According to HSE06, Al2ZnTi3 [P4/mmm] has an average volume per atom of 15.8 Å³/atom. According to HISS, SnTaBa2O6 [P4/mmm] (+1.5% uniaxial deformation along [110]) has an average volume per atom of 14.1 Å³/atom. According to rSCAN, Rb2AsF5 [I4mm] has an average volume per atom of 19.0 Å³/atom. According to r2SCAN+SOC, ZnPt2LaSi2 [P-3m1] has an average volume per atom of 18.1 Å³/atom. At the r2SCAN level, Ca4AsP11 [P1] shows an average volume per atom of 22.4 Å³/atom. According to PET-OMat-S (machine-learned potential), ordered LaAs0.5Sb0.5 [P4/mmm] has an average volume per atom of 32.5 Å³/atom. At the HSE06 level, ordered Sc0.2In0.6Ga0.2N [R3m] ((0001) in-plane biaxial strain of -0.75%) shows an average volume per atom of 14.3 Å³/atom. At the HISS level, ordered LaBr2I0.5Cl0.5 [Amm2] shows an average volume per atom of 35.5 Å³/atom. According to PBEsol, BiLuO3 [R-3] (at 2 gigapascals) has an average volume per atom of 14.4 Å³/atom. At the PET-OMat-S (machine-learned potential) level, ordered Hg0.4Mg0.6S0.8Se0.2 [R3m] shows an average volume per atom of 25.3 Å³/atom. At the rVV10 level, Ge2TiF8 [C2/m] shows an average volume per atom of 14.6 Å³/atom. According to PBEsol, AgBiF4 [I41/amd] (+0.8% biaxial strain in the (001) plane) has an average volume per atom of 15.1 Å³/atom. According to HISS, Sn2ZnLa [P4/nmm] has an average volume per atom of 25.7 Å³/atom. According to r2SCAN+D3(BJ)-ATM, In4AsPSb2 [I-4] (-1% uniaxial strain along [001]) has an average volume per atom of 30.4 Å³/atom. At the PET-MAD-S 1.6 (machine-learned potential) level, Ga4Al2SbAs5 [C2] shows an average volume per atom of 19.4 Å³/atom. At the PET-MAD-S 1.6 (machine-learned potential) level, FrGe2F5 [I4/mmm] shows an average volume per atom of 17.6 Å³/atom.